r2SCAN-L gives Sb replacing Ti (Sb_{Ti}) (site 2 of 4) in trigonal Hf1 S4 Se6 Ti4 [P3m1] (with 25% antimony) a near-Fermi-level density of states (DOS, window half-width ≈ 0.4 eV) of 0.378 states/eV per atom.
r²SCAN gives rhombohedral C1 Si6 [R3m] a near-Fermi-level density of states (DOS, window half-width ≈ 0.4 eV) of 0.068 states/eV per atom.
r²SCAN predicts that a neutral missing Si atom (v_{Si}) (next to 4 Co, 2 Ge and 2 Ni) in monoclinic Co2 Ge1 Ni2 Si3 [Pm] (cell size N_atoms = 32) has a near-Fermi-level density of states (DOS, window half-width ≈ 0.4 eV) of 0.406 states/eV per atom.
PBEsol predicts that Sn substituting for Ga (next to 12 Fe) in Fe7Ga3 [P-1] (1 in 9) has a near-Fermi-level density of states (DOS, window half-width ≈ 0.4 eV) of 0.760 states/eV per atom, a degree of spin polarisation around E_F of -41.84 %, a total spin magnetic moment of the cell of 45.89 μ_B and a largest atomic spin magnetic moment of 2.344 μ_B.
rev-vdW-DF2 gives a neutral Pd-on-Pt antisite (4-fold site) in Ca2Pt3PdGe4 [P-4m2] (30-atom cell) a near-Fermi-level density of states (DOS, window half-width ≈ 0.4 eV) of 0.481 states/eV per atom.
r²SCAN predicts that Zn replacing Ga (Zn_{Ga}) in hexagonal La-Co-Ga compound LaCo4Ga [P-6m2] (on 1 of 6 sublattice sites) has a near-Fermi-level density of states (DOS, window half-width ≈ 0.4 eV) of 0.935 states/eV per atom, a degree of spin polarisation around E_F of -55.04 %, a total spin magnetic moment of the cell of 32.75 μ_B and a largest atomic spin magnetic moment of 1.815 μ_B.
PBEsol gives triclinic La-Ir-Ni compound La6IrNi [P-1] a near-Fermi-level density of states (DOS, window half-width ≈ 0.4 eV) of 1.306 states/eV per atom.
r²SCAN gives orthorhombic Ir-Pd compound IrPd [Fddd] a near-Fermi-level density of states (DOS, window half-width ≈ 0.4 eV) of 1.093 states/eV per atom, a G_H of 122.2 GPa, a modulus of elasticity (Hill average) of 320.6 GPa, a VRH Poisson's ratio of 0.311, a polycrystalline longitudinal elastic wave velocity v_l of 5.091 km s⁻¹ and a transverse acoustic velocity v_T in polycrystalline form of 2.665 km s⁻¹.
PBEsol predicts that As replacing Ge (As_{Ge}) (site 2 of 2) in orthorhombic C1 Ge1 Si2 [Cmm2] (with 12.5% arsenic) has a near-Fermi-level density of states (DOS, window half-width ≈ 0.4 eV) of 0.091 states/eV per atom.
rMS-RPBEl predicts that Co2P [P-62m] has a near-Fermi-level density of states (DOS, window half-width ≈ 0.4 eV) of 0.738 states/eV per atom, a degree of spin polarisation around E_F of -66.23 % and a largest atomic spin magnetic moment of 0.884 μ_B.
GAM predicts that Zn replacing Al (Zn_{Al}) (next to 8 Al, 1 Mo, 1 Ti and 2 W) in orthorhombic Ti-W-Mo-Al compound TiWMoAl9 [Fmm2] (on 1 of 27 sublattice sites) has a near-Fermi-level density of states (DOS, window half-width ≈ 0.4 eV) of 0.346 states/eV per atom.
r2SCAN+D3(BJ)-ATM gives Hf3PtS4Te4 [P2/m] a near-Fermi-level density of states (DOS, window half-width ≈ 0.4 eV) of 0.249 states/eV per atom.